Relaxed structures from a DFT study of Pt on Ge's site at the 90° Shockley partial in Ge (Fd-3m)

They can include metastable forms and reference structures, such as a clean host or a free molecule. Learned potentials proposed many of the starting structures, and made any amorphous part.

The defect in the dipole's cell (Ge575Pt), relaxed in r2SCAN:
576
Lattice="19.6666 -19.7399 -0.006 21.9507 19.7399 -0.0039 0 0 16.0607" pbc="T T T"
Ge 17.243 -16.053 0.032
Ge 17.16 -13.585 0.012
Ge 24.101 -13.562 0.033
Ge 19.476 -12.757 0.015
Ge 26.368 -12.693 0.032
Ge 12.448 -10.299 0.006
Ge 7.799 -6.945 0.039
Ge 10.131 -6.042 0.035
Ge 37.035 0.36 -0.007
Ge 36.868 2.844 0.005
Ge 32.046 3.454 0.023
Ge 32.058 6.02 0.008
Ge 34.393 6.925 0.005
Ge 27.412 9.456 -0.007
Ge 29.751 10.29 0.017
Ge 15.833 12.698 0.047
Ge 22.713 12.741 0.025
Ge 18.103 13.553 0.031
Ge 25.024 13.565 0.032
Ge 21.933 -16.859 0.071
Ge 10.122 -3.518 0.059
Ge 33.148 -2.984 0.142
Ge 5.276 -2.87 0.094
Ge 39.484 -0.43 0.05
Ge 9.038 3.03 0.111
Ge 4.536 3.726 0.085
Ge 18.011 16.002 0.072
Ge 24.921 16.026 0.067
Ge 20.268 16.864 0.057
Ge 4.938 -0.41 0.245
Ge 2.582 0.42 0.162
Ge 9.491 0.652 0.536
Ge 32.391 -0.661 0.561
Ge 11.865 0.67 1.49
Ge 30.167 -0.724 1.688
Ge 16.448 -0.414 1.776
Ge 18.808 0.411 1.85
Ge 13.662 -6.119 1.95
Ge 27.528 -3.8 1.939
Ge 20.763 -3.707 1.925
Ge 13.73 -3.63 1.896
Ge 29.822 -3.107 1.941
Ge 16.133 -2.865 1.9
Ge 23.091 -2.867 1.931
Ge 23.334 -0.41 1.898
Ge 25.659 0.432 1.889
Ge 19.097 2.865 1.907
Ge 26.042 2.876 1.939
Ge 12.306 3.052 1.867
Ge 21.43 3.704 1.923
Ge 14.619 3.757 1.887
Ge 14.676 6.198 1.932
Ge 10.119 7.1 1.948
Ge 18.448 -16.863 2.047
Ge 13.658 -13.599 2.022
Ge 20.646 -13.577 2.029
Ge 15.984 -12.756 2.017
Ge 22.941 -12.747 2.032
Ge 15.965 -10.281 1.992
Ge 22.901 -10.294 1.996
Ge 29.773 -10.227 1.956
Ge 18.294 -9.462 1.987
Ge 25.191 -9.456 1.994
Ge 11.286 -9.433 2.019
Ge 32.084 -7.1 1.97
Ge 18.328 -6.996 1.954
Ge 25.202 -7.018 1.966
Ge 11.304 -6.918 2.027
Ge 20.657 -6.17 1.956
Ge 27.497 -6.226 1.954
Ge 28.438 3.661 1.955
Ge 35.679 3.664 2.031
Ge 28.528 6.136 1.98
Ge 21.542 6.166 1.955
Ge 30.896 6.905 2.018
Ge 16.978 6.997 1.955
Ge 23.872 6.993 1.965
Ge 16.998 9.443 1.996
Ge 30.917 9.422 2.021
Ge 23.908 9.459 1.996
Ge 12.432 10.229 1.967
Ge 19.291 10.278 1.997
Ge 26.236 10.279 2.005
Ge 19.253 12.732 2.031
Ge 26.214 12.752 2.034
Ge 21.542 13.571 2.032
Ge 20.746 -16.034 2.061
Ge 34.349 -6.241 2.05
Ge 6.588 -6.146 2.051
Ge 34.283 -3.806 2.121
Ge 6.511 -3.671 2.087
Ge 36.508 -2.893 2.07
Ge 8.829 -2.768 2.105
Ge 36.066 -0.45 2.133
Ge 1.414 -0.424 2.127
Ge 40.644 0.407 2.069
Ge 33.353 2.783 2.078
Ge 5.688 2.895 2.101
Ge 7.909 3.825 2.106
Ge 7.848 6.256 2.05
Ge 21.435 16.031 2.063
Ge 23.725 16.857 2.075
Ge 6.057 0.445 2.269
Ge 33.685 0.342 2.386
Ge 8.435 -0.325 2.47
Ge 12.933 -0.31 3.576
Ge 29.21 0.309 3.723
Ge 26.83 -0.424 3.838
Ge 15.332 0.426 3.76
Ge 17.278 -3.701 3.918
Ge 24.202 -3.697 3.944
Ge 19.636 -2.878 3.93
Ge 26.515 -2.875 3.936
Ge 12.562 -2.761 3.894
Ge 19.905 -0.421 3.881
Ge 22.246 0.427 3.908
Ge 29.626 2.766 3.932
Ge 15.667 2.875 3.889
Ge 22.552 2.88 3.937
Ge 17.987 3.695 3.918
Ge 24.909 3.712 3.95
Ge 11.257 3.935 3.9
Ge 11.261 6.336 3.944
Ge 13.577 7.037 3.948
Ge 17.177 -13.564 4.031
Ge 24.099 -13.563 4.045
Ge 19.49 -12.743 4.033
Ge 26.367 -12.694 4.046
Ge 12.452 -10.288 4.026
Ge 19.457 -10.28 4.001
Ge 26.334 -10.261 4.006
Ge 14.791 -9.453 3.996
Ge 21.768 -9.453 4
Ge 28.625 -9.45 3.968
Ge 14.823 -6.968 3.963
Ge 21.798 -6.992 3.97
Ge 28.625 -7.034 3.962
Ge 30.941 -6.332 3.968
Ge 17.176 -6.168 3.957
Ge 24.107 -6.156 3.969
Ge 10.133 -6.043 4.048
Ge 30.934 -3.934 3.952
Ge 32.068 6.044 4.042
Ge 18.09 6.155 3.959
Ge 25.023 6.176 3.975
Ge 34.403 6.945 4.028
Ge 20.402 6.988 3.967
Ge 27.374 6.984 3.989
Ge 20.435 9.448 3.999
Ge 13.579 9.454 3.975
Ge 27.41 9.464 4.013
Ge 15.867 10.27 4.008
Ge 22.745 10.281 4.005
Ge 29.753 10.287 4.031
Ge 22.712 12.744 4.033
Ge 18.102 13.567 4.039
Ge 25.024 13.567 4.043
Ge 21.926 -16.859 4.074
Ge 17.278 -16.026 4.056
Ge 7.801 -6.946 4.052
Ge 10.123 -3.519 4.073
Ge 33.153 -3.011 4.142
Ge 5.277 -2.867 4.101
Ge 39.59 -0.418 4.118
Ge 2.567 0.419 4.136
Ge 37.218 0.413 4.118
Ge 36.918 2.878 4.05
Ge 9.039 3.03 4.126
Ge 32.075 3.52 4.065
Ge 4.532 3.724 4.093
Ge 15.832 12.706 4.055
Ge 18 16.022 4.073
Ge 24.923 16.029 4.075
Ge 20.271 16.864 4.078
Ge 4.929 -0.408 4.234
Ge 32.7 -0.63 4.544
Ge 9.492 0.653 4.55
Ge 11.863 0.67 5.506
Ge 30.355 -0.654 5.613
Ge 16.445 -0.414 5.801
Ge 20.773 -3.701 5.943
Ge 27.591 -3.746 5.943
Ge 13.729 -3.628 5.913
Ge 29.905 -3.037 5.941
Ge 16.132 -2.863 5.919
Ge 23.105 -2.86 5.949
Ge 23.396 -0.407 5.899
Ge 18.804 0.413 5.883
Ge 25.755 0.421 5.872
Ge 19.094 2.866 5.927
Ge 26.073 2.872 5.945
Ge 12.305 3.052 5.884
Ge 28.477 3.642 5.948
Ge 21.426 3.705 5.946
Ge 14.617 3.76 5.906
Ge 13.67 -13.582 6.044
Ge 20.665 -13.56 6.045
Ge 15.997 -12.744 6.036
Ge 22.957 -12.73 6.047
Ge 15.972 -10.271 6.009
Ge 22.919 -10.275 6.012
Ge 29.776 -10.223 5.973
Ge 18.301 -9.454 6.004
Ge 11.289 -9.422 6.037
Ge 25.209 -9.433 6.009
Ge 32.088 -7.086 5.984
Ge 18.334 -6.989 5.971
Ge 25.231 -6.988 5.98
Ge 11.304 -6.912 6.045
Ge 20.664 -6.163 5.973
Ge 27.531 -6.184 5.966
Ge 13.663 -6.114 5.966
Ge 28.542 6.126 5.985
Ge 14.675 6.201 5.954
Ge 21.541 6.165 5.973
Ge 30.902 6.924 6.039
Ge 16.977 7.001 5.971
Ge 23.869 6.997 5.984
Ge 10.119 7.103 5.963
Ge 16.998 9.448 6.01
Ge 30.918 9.434 6.041
Ge 23.907 9.462 6.011
Ge 12.433 10.24 5.983
Ge 19.293 10.281 6.008
Ge 26.235 10.284 6.022
Ge 19.258 12.736 6.036
Ge 26.213 12.757 6.048
Ge 21.551 13.567 6.045
Ge 18.485 -16.844 6.068
Ge 20.775 -16.016 6.078
Ge 34.359 -6.235 6.067
Ge 6.586 -6.14 6.061
Ge 34.298 -3.801 6.134
Ge 6.509 -3.666 6.097
Ge 36.529 -2.887 6.087
Ge 8.828 -2.767 6.117
Ge 1.491 -0.419 6.145
Ge 40.77 0.434 6.09
Ge 33.387 2.779 6.104
Ge 5.683 2.896 6.113
Ge 35.705 3.684 6.057
Ge 7.906 3.826 6.119
Ge 7.848 6.257 6.065
Ge 21.448 16.023 6.073
Ge 23.738 16.856 6.087
Ge 36.169 -0.432 6.187
Ge 6.045 0.443 6.272
Ge 8.427 -0.323 6.477
Ge 33.79 0.341 6.489
Ge 12.924 -0.31 7.592
Ge 29.334 0.331 7.714
Ge 26.925 -0.412 7.841
Ge 15.319 0.427 7.777
Ge 17.285 -3.696 7.934
Ge 19.647 -2.872 7.946
Ge 26.557 -2.855 7.947
Ge 12.557 -2.76 7.91
Ge 19.944 -0.419 7.895
Ge 22.307 0.423 7.92
Ge 29.664 2.787 7.946
Ge 15.665 2.872 7.905
Ge 22.569 2.879 7.949
Ge 17.982 3.699 7.935
Ge 11.254 3.937 7.916
Ge 17.199 -13.546 8.047
Ge 19.508 -12.727 8.048
Ge 12.459 -10.276 8.043
Ge 19.471 -10.266 8.016
Ge 26.345 -10.248 8.021
Ge 14.798 -9.443 8.013
Ge 21.782 -9.44 8.015
Ge 28.635 -9.433 7.983
Ge 14.827 -6.96 7.979
Ge 21.815 -6.98 7.984
Ge 28.642 -7.013 7.978
Ge 30.956 -6.302 7.984
Ge 17.181 -6.162 7.973
Ge 24.126 -6.14 7.984
Ge 30.969 -3.898 7.972
Ge 24.235 -3.681 7.955
Ge 24.929 3.702 7.958
Ge 18.088 6.158 7.974
Ge 25.028 6.17 7.987
Ge 11.26 6.341 7.961
Ge 13.573 7.049 7.967
Ge 20.401 6.99 7.98
Ge 27.38 6.973 7.996
Ge 34.416 6.961 8.047
Ge 20.437 9.448 8.009
Ge 13.576 9.473 7.997
Ge 27.412 9.459 8.025
Ge 15.87 10.275 8.025
Ge 22.747 10.281 8.022
Ge 29.746 10.306 8.04
Ge 22.717 12.742 8.049
Ge 18.118 13.559 8.05
Ge 21.941 -16.852 8.095
Ge 17.31 -16.005 8.073
Ge 24.108 -13.554 8.062
Ge 26.374 -12.683 8.062
Ge 7.795 -6.934 8.065
Ge 10.13 -6.037 8.063
Ge 10.118 -3.515 8.089
Ge 5.281 -2.868 8.119
Ge 39.71 -0.412 8.105
Ge 37.396 0.45 8.081
Ge 36.959 2.897 8.064
Ge 9.034 3.033 8.141
Ge 32.108 3.541 8.079
Ge 4.542 3.733 8.112
Ge 32.083 6.063 8.056
Ge 15.843 12.712 8.072
Ge 25.027 13.568 8.06
Ge 18.027 16.009 8.077
Ge 24.926 16.028 8.092
Ge 20.295 16.861 8.084
Ge 33.199 -3.012 8.177
Ge 2.603 0.427 8.166
Ge 4.95 -0.407 8.259
Ge 32.798 -0.632 8.646
Ge 9.477 0.653 8.566
Ge 11.853 0.669 9.521
Ge 30.445 -0.614 9.66
Ge 16.444 -0.413 9.806
Ge 13.728 -3.626 9.927
Ge 16.131 -2.862 9.931
Ge 23.461 -0.404 9.922
Ge 18.804 0.415 9.88
Ge 25.856 0.414 9.903
Ge 19.098 2.867 9.937
Ge 12.3 3.05 9.898
Ge 14.614 3.756 9.919
Ge 15.982 -10.258 10.024
Ge 22.926 -10.267 10.029
Ge 29.782 -10.206 9.99
Ge 11.288 -9.414 10.05
Ge 18.31 -9.444 10.019
Ge 25.218 -9.421 10.025
Ge 18.344 -6.98 9.985
Ge 25.245 -6.975 9.997
Ge 32.094 -7.041 10.014
Ge 20.675 -6.155 9.987
Ge 27.548 -6.164 9.983
Ge 13.663 -6.111 9.981
Ge 20.79 -3.694 9.956
Ge 27.62 -3.725 9.964
Ge 29.932 -2.987 9.957
Ge 23.13 -2.852 9.962
Ge 26.092 2.871 9.959
Ge 28.489 3.636 9.965
Ge 21.432 3.708 9.954
Ge 28.546 6.125 9.998
Ge 14.675 6.197 9.965
Ge 21.542 6.169 9.985
Ge 16.975 7.001 9.986
Ge 23.872 6.995 9.996
Ge 30.893 6.958 10.032
Ge 10.122 7.115 9.981
Ge 16.999 9.447 10.025
Ge 23.908 9.46 10.026
Ge 30.913 9.457 10.044
Ge 12.433 10.273 10.005
Ge 19.297 10.27 10.02
Ge 26.236 10.28 10.036
Ge 19.266 12.72 10.046
Ge 18.495 -16.845 10.088
Ge 20.782 -16.012 10.097
Ge 13.695 -13.564 10.058
Ge 20.67 -13.555 10.063
Ge 16.014 -12.727 10.05
Ge 22.962 -12.723 10.064
Ge 11.303 -6.906 10.059
Ge 34.378 -6.227 10.092
Ge 6.586 -6.142 10.082
Ge 6.507 -3.667 10.119
Ge 36.568 -2.887 10.079
Ge 8.825 -2.766 10.136
Ge 36.383 -0.411 10.094
Ge 40.799 0.434 10.121
Ge 33.433 2.814 10.112
Ge 5.687 2.9 10.133
Ge 35.741 3.705 10.074
Ge 7.908 3.832 10.138
Ge 7.852 6.266 10.082
Ge 26.213 12.754 10.065
Ge 21.554 13.564 10.06
Ge 21.454 16.02 10.089
Ge 23.742 16.856 10.105
Ge 34.336 -3.791 10.175
Ge 1.51 -0.416 10.168
Ge 6.045 0.446 10.303
Ge 34.089 0.414 10.412
Ge 8.424 -0.324 10.503
Ge 12.925 -0.309 11.605
Ge 29.511 0.318 11.842
Ge 15.324 0.426 11.787
Ge 17.284 -3.697 11.944
Ge 12.558 -2.76 11.925
Ge 19.929 -0.419 11.89
Ge 27.022 -0.423 11.903
Ge 22.283 0.426 11.902
Ge 15.666 2.873 11.917
Ge 17.985 3.698 11.946
Ge 11.254 3.936 11.93
Ge 19.468 -10.271 12.032
Ge 26.359 -10.228 12.037
Ge 14.798 -9.442 12.026
Ge 21.78 -9.441 12.031
Ge 28.653 -9.396 11.999
Ge 14.827 -6.959 11.993
Ge 21.815 -6.98 11.999
Ge 28.674 -6.962 11.998
Ge 17.18 -6.163 11.986
Ge 30.987 -6.19 12.011
Ge 24.129 -6.139 12
Ge 24.244 -3.68 11.973
Ge 31.015 -3.741 12.02
Ge 19.644 -2.873 11.952
Ge 26.575 -2.856 11.974
Ge 29.682 2.796 11.966
Ge 22.568 2.88 11.957
Ge 32.078 3.621 12.049
Ge 24.93 3.703 11.966
Ge 32.072 6.115 12.033
Ge 18.09 6.157 11.987
Ge 25.029 6.17 11.999
Ge 11.261 6.338 11.973
Ge 13.575 7.042 11.976
Ge 20.402 6.992 11.997
Ge 27.383 6.97 12.01
Ge 34.413 6.972 12.049
Ge 13.579 9.463 12.001
Ge 20.435 9.451 12.03
Ge 27.413 9.456 12.04
Ge 15.87 10.269 12.041
Ge 22.746 10.28 12.037
Ge 21.939 -16.851 12.118
Ge 17.306 -16.017 12.09
Ge 17.192 -13.556 12.063
Ge 24.113 -13.547 12.079
Ge 19.502 -12.732 12.066
Ge 26.381 -12.669 12.078
Ge 12.46 -10.269 12.054
Ge 7.798 -6.942 12.085
Ge 10.13 -6.04 12.08
Ge 10.119 -3.516 12.106
Ge 5.276 -2.868 12.139
Ge 39.733 -0.424 12.133
Ge 37.426 0.407 12.118
Ge 36.963 2.86 12.081
Ge 4.543 3.736 12.131
Ge 29.75 10.295 12.062
Ge 15.842 12.704 12.096
Ge 22.714 12.741 12.068
Ge 18.123 13.537 12.056
Ge 25.024 13.567 12.078
Ge 18.034 15.977 12.076
Ge 24.922 16.028 12.113
Ge 20.295 16.848 12.103
Ge 33.275 -2.862 12.201
Ge 2.583 0.424 12.207
Ge 9.036 3.032 12.157
Ge 4.937 -0.407 12.289
Ge 9.483 0.653 12.583
Ge 33.81 -0.45 12.722
Ge 11.859 0.67 13.537
Ge 16.448 -0.414 13.819
Ge 13.73 -3.628 13.942
Ge 16.132 -2.863 13.944
Ge 36.098 -0.577 13.909
Ge 23.397 -0.41 13.901
Ge 18.808 0.413 13.891
Ge 25.761 0.414 13.868
Ge 19.097 2.866 13.95
Ge 12.304 3.051 13.912
Ge 14.617 3.757 13.933
Ge 15.958 -10.29 14.036
Ge 22.921 -10.274 14.042
Ge 29.775 -10.219 14
Ge 18.291 -9.467 14.033
Ge 25.213 -9.426 14.04
Ge 32.083 -7.075 14.006
Ge 18.328 -6.997 13.999
Ge 25.238 -6.98 14.013
Ge 20.66 -6.169 13.999
Ge 27.54 -6.164 14.006
Ge 13.662 -6.114 13.996
Ge 20.772 -3.705 13.964
Ge 27.616 -3.722 13.999
Ge 29.928 -2.971 14.047
Ge 23.106 -2.862 13.967
Ge 30.328 -0.543 14.033
Ge 33.29 2.718 14.013
Ge 26.077 2.865 13.97
Ge 28.48 3.63 13.982
Ge 35.644 3.613 14.046
Ge 21.431 3.705 13.965
Ge 28.544 6.117 14.013
Ge 14.676 6.197 13.978
Ge 21.543 6.167 14
Ge 16.978 6.998 14.001
Ge 23.873 6.994 14.009
Ge 10.119 7.106 13.991
Ge 17 9.443 14.042
Ge 23.907 9.46 14.041
Ge 12.428 10.247 14.003
Ge 19.293 10.28 14.042
Ge 18.479 -16.856 14.108
Ge 20.769 -16.021 14.117
Ge 13.639 -13.628 14.056
Ge 20.662 -13.564 14.079
Ge 15.972 -12.772 14.06
Ge 22.956 -12.73 14.08
Ge 11.287 -9.423 14.066
Ge 11.303 -6.912 14.075
Ge 34.353 -6.246 14.108
Ge 6.586 -6.144 14.098
Ge 6.508 -3.669 14.135
Ge 36.571 -2.973 14.089
Ge 5.686 2.897 14.15
Ge 7.849 6.259 14.096
Ge 30.901 6.925 14.06
Ge 30.917 9.435 14.07
Ge 26.236 10.28 14.05
Ge 19.257 12.734 14.076
Ge 26.212 12.753 14.081
Ge 21.55 13.563 14.082
Ge 21.443 16.018 14.113
Ge 23.731 16.854 14.128
Ge 34.305 -3.814 14.181
Ge 8.826 -2.768 14.152
Ge 1.472 -0.422 14.213
Ge 40.74 0.419 14.178
Ge 7.907 3.827 14.152
Ge 6.047 0.444 14.322
Ge 8.428 -0.324 14.519
Pt 32.487 0.475 14.477
Ge 12.931 -0.31 15.619
Ge 15.329 0.426 15.802
Ge 12.56 -2.761 15.94
Ge 19.925 -0.422 15.906
Ge 26.704 -0.43 15.934
Ge 29.02 0.334 15.897
Ge 22.278 0.423 15.92
Ge 15.668 2.873 15.932
Ge 11.256 3.936 15.944
Ge 19.45 -10.292 16.045
Ge 14.788 -9.46 16.04
Ge 21.762 -9.461 16.043
Ge 28.625 -9.45 16.012
Ge 14.821 -6.971 16.007
Ge 21.792 -7.001 16.013
Ge 28.624 -7.033 16.011
Ge 30.941 -6.343 16.018
Ge 17.175 -6.17 16.001
Ge 24.1 -6.163 16.013
Ge 30.949 -3.947 16.031
Ge 17.28 -3.701 15.959
Ge 24.192 -3.707 15.986
Ge 19.64 -2.877 15.968
Ge 26.499 -2.885 15.989
Ge 29.577 2.76 16.024
Ge 22.561 2.878 15.972
Ge 17.987 3.695 15.961
Ge 24.92 3.703 15.979
Ge 18.091 6.155 16.003
Ge 25.028 6.17 16.013
Ge 11.26 6.338 15.987
Ge 13.574 7.041 15.989
Ge 20.402 6.99 16.011
Ge 27.381 6.972 16.023
Ge 13.575 9.462 16.013
Ge 20.435 9.45 16.045
Ge 26.335 -10.26 16.052
Ge 15.867 10.264 16.054
Ge 22.745 10.28 16.053
